DFT results

When a single Ir adatom at a B-type step on Ir(111) with In in every other edge site is calculated with r2SCAN+rVV10 (remark: this method missed its lab check on metal adatoms; the program warned about an electronic state; the added element's arrangement is assumed; one such structure, met by chance), the adsorption energy vs. the gas-phase atom in the incorporated or restructured geometry is -7.546 eV.
We ran r2SCAN+rVV10 on a lone Mo adatom on the Ga-alloyed Cu(100) surface, with Ga in 25% of top-layer sites (remark: this method missed its lab check on metal adatoms; the added element's arrangement is assumed; one such structure, met by chance) and found that its adsorption energy vs. the gas-phase atom in the incorporated or restructured geometry is -3.621 eV.
We ran r2SCAN+rVV10 on a lone tungsten adatom on a pseudomorphic Pd monolayer film on Mo(110) (remark: this method missed its lab check on metal adatoms; the added element's arrangement is assumed; one such structure, met by chance) and found that its adsorption energy vs. the gas-phase atom in the incorporated or restructured geometry is -6.634 eV.
We ran DFT (PBEsol) on isolated Mo_ad on Rh(111) with a 1/4 ML Cl adlayer (remark: the same calculation in r2SCAN+rVV10 missed its lab check on metal adatoms; the added element's arrangement is assumed; one such structure, met by chance) and found that its adsorption energy vs. the gas-phase atom in the incorporated or restructured geometry is -6.371 eV.
We ran DFT (PBEsol) on a lone Ru adatom at an A step (square microfacet) of Ru(0001), with Ag at every third step-edge site (remark: the same calculation in r2SCAN+rVV10 missed its lab check on metal adatoms; the added element's arrangement is assumed; one such structure, met by chance) and found that its adsorption energy vs. the gas-phase atom in the incorporated or restructured geometry is -7.787 eV.
We ran r2SCAN+rVV10 on a lone Mn adatom on H/Si(111) with every first-layer Si atom bearing one H (remark: this method missed its lab check on metal adatoms; one such structure, met by chance) and found that its adsorption energy vs. the gas-phase atom in the incorporated or restructured geometry is -1.637 eV.